DFT results

- Mg-doped polar orthorhombic ZrO2 (Pca2₁) with Mg on 3.12% of cation sites and charge-compensating vacancies on 1.56% of O sites, (111) layer biaxially strained by -3%, one Zr31MgO63 quasirandom cell, no configurational averaging: DFT-PBEsol (remark: not checked against measurements) average low-frequency dielectric constant at constant strain 25.6, κ along the surface normal of the film (static, fixed strain) 27.6, ⟨ε∞⟩ 5.44, static relative permittivity εr along the long axis a at constant strain 20.9, constant-strain static dielectric constant, b-axis component 25.8, static relative permittivity εr along the polar c-axis at constant strain 30.2
- perovskite BaTiO3 with 2 interstitial H and 1 Ba vacancy in 8 formula units, lowest arrangement found, stress-free, space group P1, pseudocubic axes a ≤ b ≤ c, single domain at 0 K and fixed strain: DFT (LDA) (remark: the same calculation in r2SCAN+rVV10 missed its lab check; the cell is polar, so this may be a frozen ferroelectric's response) directionally averaged static relative permittivity εr 56.6, static εr (E ∥ a) 95.7, static permittivity εb 39.2, static dielectric tensor component εcc 35.0
- ferroelectric orthorhombic phase of HfO2 with 75% Zr on cation sites, the dopants filling neighbouring cation layers perpendicular to [100] one after another, supercell of Zr24Hf8O64, σij = 0 for all components: r2SCAN+rVV10 average low-frequency dielectric constant at constant strain 23.9, static relative permittivity εr along the long axis a at constant strain 20.7, constant-strain static dielectric constant, b-axis component 25.9, static relative permittivity εr along the polar c-axis at constant strain 25.2
- rutile TiO2 with 2 Sc for Ti and 1 O vacancy in 8 formula units, lowest arrangement found, (001) film at +2% biaxial strain, space group Imm2, the ideal rutile cell's axes a ≤ b, single domain at 0 K and fixed strain: DFT-PBEsol (remark: the same calculation in r2SCAN+rVV10 missed its lab check; undoped rutile TiO2 comes out much too soft) directionally averaged static relative permittivity εr 51.9, through-thickness static relative permittivity 40.0, static εr (E ∥ a) 57.8, static permittivity εb 57.8, static dielectric tensor component εcc 40.0
- tetragonal (P42/nmc) ZrO2 with Ce on 6.25% of the cation sites, clamped to the polar phase's (111) plane at -2% biaxial strain, in its own lowest orientation, one quasi-random Zr30Ce2O64 cell: r2SCAN+rVV10 (remark: this method missed its lab check; functionals disagree widely) average low-frequency dielectric constant at constant strain 45.6, static permittivity normal to the film at fixed strain, with its fourfold axis at about 55° to the film's normal 62.2, smallest principal component of the clamped static dielectric tensor 19.2, intermediate principal component of the static permittivity tensor (clamped) 39.0, highest principal component of the static clamped-strain permittivity 78.6
- Ga/V co-doped tetragonal Hf0.5Zr0.5O2 (P42/nmc) with 9.38% Ga and 9.38% V on the cation sites, zero stress, one Hf13Zr13Ga3V3O64 special quasirandom structure (SQS): DFT (LDA) (remark: the same calculation in r2SCAN+rVV10 missed its lab check; the tetragonal cell is distorted, and is tetragonal only on average) average low-frequency dielectric constant at constant strain 32.8, smallest principal component of the clamped static dielectric tensor 19.4, intermediate principal component of the static permittivity tensor (clamped) 33.1, highest principal component of the static clamped-strain permittivity 45.8
- t-phase HfO2 (P42/nmc) with 3.12% Ca (cation-site basis) and 1.56% compensating O vacancies (O-site basis), zero stress, one Hf31CaO63 special quasirandom structure (SQS): DFT-r2SCAN (remark: the same calculation in r2SCAN+rVV10 missed its lab check; the tetragonal cell is distorted, and is tetragonal only on average; linear only in small fields; functionals disagree widely; the atoms moved further after the cell was relaxed, which leaves some stress) average low-frequency dielectric constant at constant strain 34.6, smallest principal component of the clamped static dielectric tensor 19.3, intermediate principal component of the static permittivity tensor (clamped) 36.3, highest principal component of the static clamped-strain permittivity 48.3
- anatase-phase TiO2 doped with 3 Ti-site and 1 interstitial Ga per 12-formula-unit cell, most stable configuration found, cell and ions fully relaxed, P1 symmetry, ideal anatase axes (a ≤ b), single-domain response at fixed strain, T = 0 K: DFT-PBEsol (remark: the same calculation in r2SCAN+rVV10 missed its lab check) directionally averaged static relative permittivity εr 40.6, static εr (E ∥ a) 57.0, static permittivity εb 41.6, static dielectric tensor component εcc 23.3
- Ge-doped monoclinic Hf0.5Zr0.5O2 (P21/c) with 9.38% of cation sites substituted, zero stress, one Zr15Hf14Ge3O64 special quasirandom structure (SQS): r2SCAN+rVV10 average low-frequency dielectric constant at constant strain 18.8, smallest principal component of the clamped static dielectric tensor 15.9, intermediate principal component of the static permittivity tensor (clamped) 19.2, highest principal component of the static clamped-strain permittivity 21.3
- Sc/P co-doped tetragonal Hf0.5Zr0.5O2 (P42/nmc) with 3.12% Sc and 3.12% P on the cation sites, zero stress, one Hf15Zr15ScPO64 special quasirandom structure (SQS): DFT-PBEsol (remark: the same calculation in r2SCAN+rVV10 missed its lab check; functionals disagree widely) average low-frequency dielectric constant at constant strain 52.3, smallest principal component of the clamped static dielectric tensor 24.0, intermediate principal component of the static permittivity tensor (clamped) 61.3, highest principal component of the static clamped-strain permittivity 71.7
- monoclinic (P21/c) HfO2 with Ti on 12.5% of the cation sites, clamped to the polar phase's (111) plane at +2% biaxial strain, in its own lowest orientation, one quasi-random Hf28Ti4O64 cell: r2SCAN+rVV10 (remark: not checked against measurements) average low-frequency dielectric constant at constant strain 21.3, strain-clamped static relative permittivity normal to the film, long axis at about 55° and twofold axis at about 55° to the normal, which lies in the obtuse angle 23.0, ⟨ε∞⟩ 4.99, smallest principal component of the clamped static dielectric tensor 16.6, intermediate principal component of the static permittivity tensor (clamped) 23.5, highest principal component of the static clamped-strain permittivity 23.9
- charge-compensated La/Sc co-doped polar orthorhombic Hf0.5Zr0.5O2 (Pca2_1) with La on 6.25% and Sc on 6.25% of cation sites and vacancies on 3.12% of O sites, zero stress, one Hf14Zr14La2Sc2O62 special quasirandom structure (SQS): DFT-HSE06 (remark: the polar phase is strongly distorted) average low-frequency dielectric constant at constant strain 25.3, static relative permittivity εr along the long axis a at constant strain 21.1, constant-strain static dielectric constant, b-axis component 26.0, static relative permittivity εr along the polar c-axis at constant strain 28.8
- polar orthorhombic (Pca21) Hf0.5Zr0.5O2 with Gd on 6.25% of the cation sites, Ga on 6.25% of the cation sites and compensating vacancies on 3.12% of the O sites, stress-free, one quasi-random Hf14Zr14Gd2Ga2O62 cell: r2SCAN+rVV10 average low-frequency dielectric constant at constant strain 24.9, static relative permittivity εr along the long axis a at constant strain 19.9, constant-strain static dielectric constant, b-axis component 24.7, static relative permittivity εr along the polar c-axis at constant strain 30.0
- Ce-doped monoclinic ZrO2 (P21/c) with 3.12% of cation sites substituted, zero stress, one Zr31CeO64 special quasirandom structure (SQS): DFT (LDA) average low-frequency dielectric constant at constant strain 19.9, smallest principal component of the clamped static dielectric tensor 16.3, intermediate principal component of the static permittivity tensor (clamped) 20.7, highest principal component of the static clamped-strain permittivity 22.7
- vacancy-compensated Mg-doped Hf0.5Zr0.5O2 (monoclinic, P21/c) with 3.12% Mg on cation sites and 1.56% vacancies on O sites, polar-phase (111) in-plane lattice, ε∥ = -2%, this phase in its lowest-energy epitaxial orientation, single quasirandom Zr16Hf15MgO63 supercell: DFT-r2SCAN (remark: not checked against measurements; the monoclinic phase is strongly distorted) average low-frequency dielectric constant at constant strain 21.7, low-frequency clamped dielectric constant normal to the film, long axis at about 55° and twofold axis at about 55° to the normal, normal within its acute angle 20.8, ⟨ε∞⟩ 4.64, smallest principal component of the clamped static dielectric tensor 16.0, intermediate principal component of the static permittivity tensor (clamped) 21.2, highest principal component of the static clamped-strain permittivity 28.0
- monoclinic HfO2 (P21/c), in-plane lattice fixed to the polar phase's (001) plane at 0% biaxial strain, most stable orientation of this phase: r2SCAN+rVV10 (remark: not checked against measurements) average low-frequency dielectric constant at constant strain 17.3, static relative permittivity perpendicular to the film plane, strain held fixed, long axis along the normal and twofold axis lying in the plane 14.5, ⟨ε∞⟩ 4.61, smallest principal component of the clamped static dielectric tensor 14.2, intermediate principal component of the static permittivity tensor (clamped) 18.5, highest principal component of the static clamped-strain permittivity 19.3